First-principles data

Crystal	Symmetry	System	Functional	Remark	Computed band gap [eV]
monoclinic C₁₀H₁₀Cl₆IN₂P	C2/m	-	rVV10	-	1.48
Ti3Pb5	Pmmm	-	LDA	-	0.00
AgAu3Sn	C2/c	-	LDA	-	0.00
thortveitite-type Sc2Ge2O7	C2/m	-	HSE06	-	6.38
Na2AlScTe4	P2/m	-	HSE06	-	0.61
MnNiSi	P63/mmc	-	HISS	-	0.00
Ag4Co3IrTe8	R-3m	-	HSE06	doubtful	0.25
tetragonal FePd₅Sb	P4/mmm	-2.25% uniaxial strain parallel to [110]	HSEsol	-	0.00